## Si diffusion along the Σ5 (210)[001] symmetric tilt grain boundary in fcc Ir
RPBE results
remark: the same calculation in r2SCAN missed its lab check
vacancy-mediated migration barrier of substitutional Si on Ir sites along [001], as an Si–vacancy pair: 1.26 eV
vacancy-mediated migration barrier of substitutional Si on Ir sites along [1-20], as an Si–vacancy pair: 1.89 eV
E_m^[001] (Si interstitial/interstitialcy): 1.66 eV
E_m^[1-20] (Si interstitial/interstitialcy): 2.01 eV